Simulation summary

BiAuS2 (R-3m) by r²SCAN+rVV10 → occupation n_6s per Bi atom 2.0, occupied Bi 6s band center relative to the valence band maximum -10.14 eV, occupation n_6p per Bi atom 2.1, occupation n_5d per Au atom 9.6, occupied Au 5d band center relative to the valence band maximum -2.83 eV, occupation n_3p per S atom 4.7
Ba$_2$AuBi$_5$ (#107) by r²SCAN+rVV10 → occupation n_6p per Bi atom 3.6, occupied Bi 6p band center relative to the Fermi level -2.34 eV
Ba$_2$Ag$_5$In$_5$ (#47) by r²SCAN → occupation n_5p per Ba atom 6.0, occupied Ba 5p band center relative to the Fermi level -14.04 eV, occupation n_4d per Ag atom 9.8, occupied Ag 4d band center relative to the Fermi level -4.99 eV, occupation n_5s per In atom 1.4, occupied In 5s band center relative to the Fermi level -5.53 eV
YNi2Sn2 (I4/mmm) by r²SCAN → occupation n_5p per Sn atom 3.1, occupied Sn 5p band center relative to the Fermi level -3.21 eV
MgHfAu6 (C2/m) by r²SCAN → occupation n_5d per Hf atom 3.2, occupied Hf 5d band center relative to the Fermi level -3.38 eV, occupation n_5d per Au atom 9.7, occupied Au 5d band center relative to the Fermi level -4.96 eV
KAgHgCl4 (P21/m) by r²SCAN+rVV10 → occupation n_3p per Cl atom 5.6, occupied Cl 3p band center relative to the valence band maximum -2.10 eV
Sc$_5$NbRu$_6$ (#71) by r²SCAN → occupation n_3d per Sc atom 1.8, occupied Sc 3d band center relative to the Fermi level -1.88 eV, occupation n_4d per Nb atom 4.0, occupied Nb 4d band center relative to the Fermi level -2.72 eV, occupation n_4d per Ru atom 7.5, occupied Ru 4d band center relative to the Fermi level -1.89 eV
MoSe$_2$Cl$_{12}$ (#43) by r²SCAN+U+rVV10 → occupation n_4d per Mo atom 4.4, occupation n_4p per Se atom 2.9, occupation n_3p per Cl atom 5.3, occupied Cl 3p band center relative to the valence band maximum -2.33 eV
Li$_2$HgGa$_2$I$_6$ (#2) by r²SCAN+rVV10 → occupation n_5d per Hg atom 9.9, occupied Hg 5d band center relative to the valence band maximum -6.10 eV, occupation n_4s per Ga atom 1.4, occupied Ga 4s band center relative to the valence band maximum -5.42 eV, occupation n_4p per Ga atom 1.8, occupation n_5p per I atom 5.4
Ti$_{11}$Ir$_4$Ga$_9$ (#65) by r²SCAN → occupation n_4p per Ga atom 2.5, occupied Ga 4p band center relative to the Fermi level -3.33 eV
C14H6N2O4 (P-1) by r²SCAN+rVV10 → occupation n_2p per N atom 3.7, occupied N 2p band center relative to the valence band maximum -5.68 eV
Y5Ni6 (Cmmm) by r²SCAN → occupation n_4d per Y atom 2.1, occupied Y 4d band center relative to the Fermi level -2.14 eV, occupation n_3d per Ni atom 8.9, occupied Ni 3d band center relative to the Fermi level -1.95 eV